{"compound": "trigonal CaY2Te3", "space_group": "P-3m1, no. 164", "method": "DFT-HSE06", "remark": "doubtful: it includes the strain energy of another functional's geometry", "formation energy [eV per atom]": -1.63}
{"compound": "cubic Ti4As3", "space_group": "I-43d, no. 220", "system": "neutral antisite titanium on the arsenic sublattice, As-rich environment, 28 atoms per supercell", "method": "DFT-PBEsol", "formation energy [eV]": 5.11}
{"compound": "ScPd", "system": "(110)-cut slab, t ≈ 9 Å, outermost Sc atoms replaced with Zr", "method": "DFT-HSE06", "computed band gap [eV]": 0.00}
{"compound": "monoclinic B5As3Sb2", "space_group": "C2, no. 5", "system": "(100) face, 15.7-Å-thick slab", "method": "r²SCAN+D3(BJ)", "electron affinity [eV]": 4.98}
{"compound": "hexagonal close-packed ruthenium metal", "system": "(10-11) face, 6.1-Å-thick slab", "measured": "bulk Ru (hexagonal, P63/mmc): band gap 0 eV (a metal, no gap)", "method": "DFT-HSE06", "computed band gap [eV]": 0.00}
{"compound": "rhombohedral BaCa2Mg2In2", "space_group": "R-3m, no. 166", "method": "MACE-MPA-0 (machine-learned potential)", "volume [Å³ per atom]": 32.8}
{"compound": "spinel Sc2ZnO4", "method": "DFT-PBEsol", "static dielectric constant": 16.9}
{"compound": "trigonal Rb2NaMnH6", "space_group": "P-3m1, no. 164", "method": "DFT-HSE06", "remark": "doubtful: differences from other cells or methods may come from unequal k-meshes, smearings or other settings", "largest spin moment on one atom [μB]": 1.764}
{"compound": "rhombohedral Ca2PtAl3", "space_group": "R-3m, no. 166", "method": "DFT-PBEsol", "bulk modulus [GPa]": 82}
{"compound": "SiSn", "space_group": "P4322", "method": "DFT-HSE06", "lattice constant a [Å]": 6.005, "lattice constant c [Å]": 5.949, "density [g/cm³]": 4.546, "mean distance to the nearest neighbour [Å]": 2.518, "shortest distance between two atoms other than H [Å]": 2.431}
{"compound": "tetragonal V3Al", "space_group": "P4/mmm, no. 123", "method": "DFT-r2SCAN", "volume [Å³ per atom]": 13.7}
{"compound": "hexagonal Ni3In", "system": "substitutional silicon impurity at the indium site, 1/6 substitution", "method": "DFT-r2SCAN", "substitution energy [eV]": -0.93}
{"compound": "Ti3MoNi2", "space_group": "P4/mmm", "system": "(110) surface, 8.7 Å film", "method": "DFT-HSE06", "work function [eV]": 4.28}
{"compound": "tetragonal HfFeNiSi2", "space_group": "I-4m2, no. 119", "system": "(100) face, 5.5-Å-thick slab", "method": "DFT-r2SCAN", "density of states within about 0.2 eV of the Fermi level [states/eV per atom]": 0.606, "spin polarisation near the Fermi level [%]": 11.72, "largest spin moment on one atom [μB]": 2.645}
{"compound": "tetragonal RhSn4", "space_group": "I4_1/acd, no. 142", "system": "(110) face, 4.4-Å-thick slab", "method": "r²SCAN+D3(BJ)-ATM", "work function [eV]": 4.45}
{"compound": "tetragonal TiNb", "space_group": "I4/mmm, no. 139", "system": "(110) face, 8.2-Å-thick slab", "method": "DFT-PBEsol", "surface energy [J/m²]": 2.13}